Calculated properties

bare tetragonal SrTiO3(001), TiO2-ended, ordered monolayer of the thiol C4H10S (R-SH → RS* + H*, R = butyl, H* on a surface anion), 4.95 molecules per nm², 3 per cell by rev-vdW-DF2 (remark: this kind of calculation missed its lab check; such tilts were far too large; protons moved, so the layer isn't quite the equation's product) → average inclination of the tails to the substrate normal 27.3 deg
Ta-terminated (0001) face of θ-TaN, ordered monolayer of the thiol C6H6S (R-SH → RS* + ½ H2, R = phenyl), 4.48 molecules per nm², 2 per cell by rev-vdW-DF2 (remark: this kind of calculation missed its lab check; such tilts were far too large; a ring has leant over, and binds through its carbons) → average inclination of the tails to the substrate normal 48 deg
bare rutile TiO2(110), ordered monolayer of the sulfonic acid C18H38O3S (R-SO3H → RSO3* + H*, R = octadecyl, H* on a surface anion), 3.49 molecules per nm², 2 per cell by rev-vdW-DF2 (remark: this kind of calculation missed its lab check; sensitive to the slab's thickness; such tilts were far too large) → average inclination of the tails to the substrate normal 50 deg
bare monoclinic ZrO2(001), ordered monolayer of the amine C18H39N (R-NH2 → RNH2*, R = octadecyl), 2.48 molecules per nm², 2 per cell by rev-vdW-DF2 (remark: this kind of calculation missed its lab check; such tilts were far too large; includes a rearrangement of the surface) → average inclination of the tails to the substrate normal 62.5 deg
bare AlN(10-10), ordered monolayer of the phosphonic acid C10H6F17O3P (R-PO(OH)2 → RPO3H* + H*, R = 1H,1H,2H,2H-perfluorodecyl, H* on a surface anion), 2.59 molecules per nm², 2 per cell by rev-vdW-DF2 (remark: this kind of calculation missed its lab check; such tilts were far too large; protons moved, so the layer isn't quite the equation's product) → average inclination of the tails to the substrate normal 50.5 deg
bare MgO(100), ordered monolayer of the carboxylic acid C5H10O2 (R-COOH → RCOO* + H*, R = butyl, H* on a surface anion), 4.55 molecules per nm², 2 per cell by rev-vdW-DF2 (remark: this kind of calculation missed its lab check; such tilts were far too large) → average inclination of the tails to the substrate normal 44.5 deg
bare rutile SnO2(110), ordered monolayer of the carboxylic acid C13H26O2 (R-COOH → RCOO* + H*, R = dodecyl, H* on a surface anion), 4.66 molecules per nm², 2 per cell by rev-vdW-DF2 (remark: this kind of calculation missed its lab check; sensitive to the slab's thickness; such tilts were far too large; not every molecule is bonded to the surface; protons moved, so the layer isn't quite the equation's product) → average inclination of the tails to the substrate normal 38.5 deg